1. OH-terminated amorphous SiO2 (4.1 OH nm⁻²), reaction O-H* + HfCp(NMe2)3 → O-Hf(C5H5)(NMe2)2* + HNMe2 (HfCp(NMe2)3 = (cyclopentadienyl)tris(dimethylamido)hafnium) at a full inhibitor layer of benzotriazole (bound by benzotriazole + OH* → C6H4N3* + H2O; 2.1 per nm²), 1.45 nm² cell, gas at 10 Pa: transition-state theory on HSE06-D3(BJ)//r²SCAN+rVV10 (remark: not checked against measurements; from a constrained structure, not a true saddle; one patch of a glass that a learned potential made; the slab has a lower form; the top may be a constrained point on the way into the layer; with estimated vibrations) Arrhenius activation energy of the reaction from the adsorbed state (250 °C) 0.47 eV, log10 of the rate constant of the reaction from the adsorbed state in s⁻¹ (250 °C) 7.5, log10 of the reverse rate constant in s⁻¹ (250 °C) 4.5, log10 of the reaction probability per collision (250 °C) -2.3